{"compound": "cubic ZrHf3CN3", "space_group": "Pm-3m, No. 221", "system": "(110) biaxial strain, ε = -0.8%", "method": "r2SCAN", "average volume per atom [Å³ per atom]": 11.8}
{"compound": "monoclinic aluminum phosphate (AlPO4)", "space_group": "P2_1, No. 4", "system": "(001) biaxial strain, ε = +2.4%", "measured": "unstrained AlPO4 (phase not stated): density 2.56 g/cm³ (specific gravity)", "method": "HSE06", "cell parameter a [Å]": 5.204, "b-axis lattice constant [Å]": 8.652, "lattice constant c [Å]": 5.145, "crystal density [g/cc]": 2.025, "average nearest-neighbor distance [Å]": 1.555, "shortest bond length from Al to its first coordination sphere [Å]": 1.728}